Computed values

Crystal, Symmetry, System, Method, Result
Sr₂ZnSbN (100) surface, P2₁/m, "N-terminated, with 2 Sr beneath", r2SCAN+rVV10, isotropic surface stress f (tensile positive) 1.1 N/m
indium tantalum fluoride (InTaF₆), Fm-3m, "(100) surface plane, F-terminated, with InTaF₄ beneath", r2SCAN, out-of-plane displacement of outer fluorine atoms (positive away from the slab centre) -0.30 angstrom
strontium gallium oxide (Sr₃Ga₄O₉), P-1, "Ga on the Sr site, site 2i at 0.31 0.21 0.46", DD-RSH-CAM, (+/-) transition level above the valence band 5.34 eV; (+/-) transition level below the conduction band 1.42 eV
cadmium beryllium oxide (Cd₂BeO₃), Cmc2₁, "(310) surface plane, O-terminated, with Cd beneath, from the bulk band edges", r2SCAN, ionization potential 5.61 eV